{"compound": "vanadium aluminum carbide V2AlC", "space_group": "P6_3/mmc", "system": "MAX phase, tensile loading along [10-10] under uniaxial-stress conditions", "method": "r2SCAN", "Young's modulus (at small strain) [GPa]": 311}